InGaZnO4 with an amorphous structure, In atom (bonded to 5 O; 3.84 Å from the defect) at an O vacancy holding one H (charge -1; as H on metal; the missing O was bonded to 1 In and 2 Ga; nearest metals Ga at 1.5 Å, Zn at 1.6 Å, Zn at 2.3 Å, Ga at 2.5 Å and Ga at 3.0 Å) / LAK on r²SCAN geometries (remark: such values missed their lab check, which had only other elements; a learned potential made the glass; metals trap two of the electrons, and in HSE06 such forms are almost never as stable as charge +1; the sign means little, as η is near 1) / quadrupole coupling C_Q of ¹¹⁵In: -129 MHz
amorphous oxide with a metal composition of In:Ga:Zn = 5:1:3, In atom (bonded to 6 O at 2.06 to 2.61 Å), sample 3, generated by quenching, no defect introduced / r2SCAN (remark: such values missed their lab check, which had only other elements; a learned potential made the glass) / quadrupole coupling C_Q of ¹¹⁵In: -274 MHz / field-gradient asymmetry η: 0.74
amorphous oxide with a metal composition of In:Ga:Zn = 4:2:3, In atom (with a share of the trapped electrons; neighbours O at 2.10, 2.13 and 2.23 Å; nearest metal Zn at 2.61 Å; 4.19 Å from the defect) at an O vacancy holding one H (charge -1; as H on metal; the missing O was bonded to 3 In and 1 Zn; nearest metals In at 2.2 Å, In at 2.2 Å, Zn at 2.3 Å, In at 2.3 Å and Ga at 3.2 Å) / LAK on r²SCAN geometries (remark: such values missed their lab check, which had only other elements; a learned potential made the glass; it may ionize in a larger cell; metals trap two of the electrons, and in HSE06 such forms are almost never as stable as charge +1) / quadrupole coupling C_Q of ¹¹⁵In: -256 MHz / field-gradient asymmetry η: 0.74
amorphous oxide with a metal composition of In:Ga:Zn = 3:1:2, In atom (bonded to 5 O; 3.94 Å from the defect) at interstitial H (charge +1; as a hydroxyl; nearest metals Zn at 2.3 Å, Zn at 2.5 Å, Zn at 2.5 Å, In at 2.6 Å and In at 2.7 Å) / r2SCAN (remark: such values missed their lab check, which had only other elements; a learned potential made the glass) / quadrupole coupling C_Q of ¹¹⁵In: 208 MHz / field-gradient asymmetry η: 0.76
amorphous In-Zn oxide (In:Zn = 5:1), In atom (bonded to 6 O; 3.89 Å from the defect) at an O vacancy holding two H (charge 0; as two H on metals; the missing O was bonded to 4 In and 1 Zn; nearest metals Zn at 1.7 Å, In at 2.4 Å, In at 2.6 Å, In at 2.7 Å and In at 2.7 Å) / r2SCAN (remark: such values missed their lab check, which had only other elements; a learned potential made the glass) / quadrupole coupling C_Q of ¹¹⁵In: 205 MHz / field-gradient asymmetry η: 0.52
amorphous oxide with a metal composition of In:Ga:Zn = 4:1:1, In atom (bonded to 5 O; 3.33 Å from the defect) at interstitial H (charge +1; as a hydroxyl; nearest metals Ga at 2.4 Å, In at 2.7 Å, In at 2.7 Å, Ga at 2.9 Å and Ga at 3.1 Å) / r2SCAN (remark: such values missed their lab check, which had only other elements; a learned potential made the glass) / quadrupole coupling C_Q of ¹¹⁵In: -160 MHz / field-gradient asymmetry η: 0.49
amorphous oxide with a metal composition of In:Ga:Zn = 2:1:1, In atom (bonded to 5 O; 3.84 Å from the defect) at an O vacancy holding one H (charge +1; as H on metal; the missing O was bonded to 2 In and 1 Ga; nearest metals In at 2.1 Å, In at 2.4 Å, Zn at 2.6 Å, Ga at 2.7 Å and Zn at 3.1 Å) / r2SCAN (remark: such values missed their lab check, which had only other elements; a learned potential made the glass) / quadrupole coupling C_Q of ¹¹⁵In: -281 MHz / field-gradient asymmetry η: 0.48
amorphous oxide with a metal composition of In:Ga:Zn = 2:1:2, In atom (with a share of the trapped electrons; neighbours O at 2.12, 2.19, 2.39 and 2.42 Å; nearest metal In at 3.10 Å; 1.85 Å from the defect) at an O vacancy (charge 0; the missing O was bonded to 3 In; nearest metals In at 1.8 Å, In at 1.9 Å, In at 2.5 Å, In at 3.2 Å and Zn at 3.5 Å) / r2SCAN (remark: such values missed their lab check, which had only other elements; a learned potential made the glass) / quadrupole coupling C_Q of ¹¹⁵In: 254 MHz / field-gradient asymmetry η: 0.33
amorphous oxide with a metal composition of In:Ga:Zn = 5:1:6, In atom (bonded to 5 O; 2.82 Å from the defect) at interstitial H (charge -1; as H on metal; nearest metals Zn at 1.7 Å, In at 2.0 Å, In at 2.8 Å, In at 3.0 Å and Zn at 3.1 Å) / LAK on r²SCAN geometries (remark: such values missed their lab check, which had only other elements; a learned potential made the glass; usually not the lowest form at this charge) / quadrupole coupling C_Q of ¹¹⁵In: -148 MHz
In2O3 with an amorphous structure, In atom (bonded to 5 O at 2.02 to 2.16 Å), sample 3, generated by quenching, no defect introduced / r2SCAN (remark: such values missed their lab check, which had only other elements; a learned potential made the glass) / quadrupole coupling C_Q of ¹¹⁵In: -89 MHz / field-gradient asymmetry η: 0.74
amorphous In-Ga oxide (In:Ga = 1:1), In atom (bonded to 5 O at 2.06 to 2.17 Å), defect-free, quenched sample 1 / LAK on r²SCAN geometries (remark: such values missed their lab check, which had only other elements; a learned potential made the glass; the sign means little, as η is near 1) / quadrupole coupling C_Q of ¹¹⁵In: -211 MHz
amorphous oxide with a metal composition of In:Ga:Zn = 2:2:1, In atom (bonded to 5 O at 2.06 to 2.21 Å), sample 1, generated by quenching, no defect introduced / r²SCAN with semicore states (remark: such values missed their lab check, which had only other elements; a learned potential made the glass) / quadrupole coupling C_Q of ¹¹⁵In: -238 MHz
amorphous oxide with a metal composition of In:Ga:Zn = 3:1:1, In atom (neighbours O at 2.14, 2.18, 2.24, 2.27 and 2.36 Å; H at 1.80 Å; nearest metal Ga at 3.04 Å; 1.8 Å from the defect) at an O vacancy holding one H (charge -1; as H on metal; the missing O was bonded to 3 In; nearest metals In at 1.8 Å, In at 1.9 Å, In at 2.1 Å, Ga at 3.5 Å and In at 3.7 Å) / LAK on r²SCAN geometries (remark: such values missed their lab check, which had only other elements; a learned potential made the glass; it may ionize in a larger cell; metals trap two of the electrons, and in HSE06 such forms are almost never as stable as charge +1) / quadrupole coupling C_Q of ¹¹⁵In: -287 MHz / field-gradient asymmetry η: 0.85
a-InZnO (In:Zn = 2:1), In atom (bonded to 5 O at 2.08 to 2.21 Å), sample 1, generated by quenching, no defect introduced / HSE06 on r²SCAN geometries (remark: such values missed their lab check, which had only other elements; a learned potential made the glass) / quadrupole coupling C_Q of ¹¹⁵In: 296 MHz
amorphous In-Zn oxide (In:Zn = 1:5), In atom (bonded to 5 O at 2.10 to 2.35 Å), defect-free, quenched sample 1 / r²SCAN with semicore states (remark: such values missed their lab check, which had only other elements; a learned potential made the glass; the sign means little, as η is near 1) / quadrupole coupling C_Q of ¹¹⁵In: 118 MHz
amorphous oxide with a metal composition of In:Ga:Zn = 10:1:1, In atom (bonded to 6 O at 2.09 to 2.26 Å), sample 2, generated by quenching, no defect introduced / r2SCAN (remark: such values missed their lab check, which had only other elements; a learned potential made the glass) / quadrupole coupling C_Q of ¹¹⁵In: 194 MHz / field-gradient asymmetry η: 0.47
amorphous oxide with a metal composition of In:Ga:Zn = 1:3:2, In atom (bonded to 6 O; 3.35 Å from the defect) at interstitial H (charge -1; as a hydroxyl; nearest metals Zn at 2.6 Å, Ga at 2.6 Å, Ga at 2.7 Å, In at 3.3 Å and In at 3.3 Å) / r2SCAN (remark: such values missed their lab check, which had only other elements; a learned potential made the glass; metals trap two of the electrons, and in HSE06 such forms are almost never as stable as charge +1) / quadrupole coupling C_Q of ¹¹⁵In: 305 MHz / field-gradient asymmetry η: 0.43
amorphous oxide with a metal composition of In:Ga:Zn = 1:3:6, In atom (with a share of the trapped electrons; neighbours O at 2.09, 2.29, 2.37 and 2.52 Å; nearest metal Zn at 2.97 Å; 1.81 Å from the defect) at an O vacancy (charge 0; the missing O was bonded to 2 In, 1 Ga and 1 Zn; nearest metals Zn at 1.8 Å, In at 1.8 Å, Ga at 2.3 Å, In at 2.6 Å and Zn at 3.3 Å) / r2SCAN (remark: such values missed their lab check, which had only other elements; a learned potential made the glass; it may ionize in a larger cell) / quadrupole coupling C_Q of ¹¹⁵In: -334 MHz / field-gradient asymmetry η: 0.40
a-InZnO (In:Zn = 1:1), In atom (with a share of the trapped electrons; neighbours O at 2.11, 2.26 and 2.28 Å; nearest metal In at 3.06 Å; 1.67 Å from the defect) at an O vacancy (charge 0; the missing O was bonded to 4 In; nearest metals In at 1.7 Å, In at 2.2 Å, In at 2.3 Å, In at 2.6 Å and Zn at 3.1 Å) / LAK on r²SCAN geometries (remark: such values missed their lab check, which had only other elements; a learned potential made the glass; includes a lasting rearrangement of the glass) / quadrupole coupling C_Q of ¹¹⁵In: 276 MHz / field-gradient asymmetry η: 0.53
a-InGaO (In:Ga = 2:1), In atom (bonded to 5 O at 2.06 to 2.45 Å), sample 1, generated by quenching, no defect introduced / r²SCAN with semicore states (remark: such values missed their lab check, which had only other elements; a learned potential made the glass) / quadrupole coupling C_Q of ¹¹⁵In: 287 MHz
amorphous In-Ga-Zn oxide (In:Ga:Zn = 1:1:2), In atom (bonded to 5 O; 2.12 Å from the defect) at an O vacancy (charge +2; the missing O was bonded to 1 In and 3 Zn; nearest metals In at 2.1 Å, Zn at 2.3 Å, Zn at 2.5 Å, Zn at 2.8 Å and Ga at 3.4 Å) / r2SCAN (remark: such values missed their lab check, which had only other elements; a learned potential made the glass) / quadrupole coupling C_Q of ¹¹⁵In: 285 MHz / field-gradient asymmetry η: 0.76
amorphous In-Zn oxide (In:Zn = 1:3), In atom (bonded to 5 O at 2.12 to 2.24 Å), defect-free, quenched sample 4 / HSE06 on r²SCAN geometries (remark: such values missed their lab check, which had only other elements; a learned potential made the glass; the sign means little, as η is near 1) / quadrupole coupling C_Q of ¹¹⁵In: -170 MHz